Calculated properties

- Si [Fd3̄m], in biaxial tension in (100), equal strains in the plane, free along its normal: DFT-r2SCAN length of the most stretched Si–Si bond at 10% biaxial strain 2.458 Å, length of the most stretched Si–Si bond at 12% biaxial strain 2.476 Å, length of the most stretched Si–Si bond at 14% biaxial strain 2.494 Å, length of the most stretched Si–Si bond at 16% biaxial strain 2.509 Å, length of the most stretched Si–Si bond at 18% biaxial strain 2.519 Å, length of the most stretched Si–Si bond at 18.5% biaxial strain 2.520 Å
- MoSi₂ [I4/mmm], C11b structure, in compression along [110], other stresses relaxed: DFT-r2SCAN Si–Si distance for the most elongated neighbor pair under 10% compressive strain 2.675 Å, Si–Si distance for the most elongated neighbor pair under 12% compressive strain 2.711 Å, Si–Si distance for the most elongated neighbor pair under 14% compressive strain 2.755 Å
- WSi₂ [I4/mmm], C11b structure, in shear on (001) along [100], other stresses relaxed: DFT-r2SCAN (remark: past the first instability in r2SCAN) separation of the neighboring silicon atoms pulled apart most when sheared to 24.5% strain 2.978 Å, separation of the neighboring silicon atoms pulled apart most when sheared to 26.2% strain 3.078 Å, separation of the neighboring silicon atoms pulled apart most when sheared to 28% strain 3.238 Å
- CoSi₂ [Fm3̄m], fluorite-type structure, in biaxial tension in (110), equal strains in the plane, free along its normal: DFT-r2SCAN (remark: past the first instability in r2SCAN) length of the most stretched Si–Si bond at 14% biaxial strain 3.475 Å, length of the most stretched Si–Si bond at 14.5% biaxial strain 3.517 Å, length of the most stretched Si–Si bond at 15% biaxial strain 3.558 Å, length of the most stretched Si–Si bond at 16% biaxial strain 3.639 Å